First-principles data

When In4Au6Pd3Cu3 (space group Fmmm) is calculated with PBEsol (remark: doubtful: the cell and its end members may not have kept one structure), the E_mix (ref. Pd3Au3In2 and Cu3Au3In2, both Pmmm) is 1.002 meV/atom.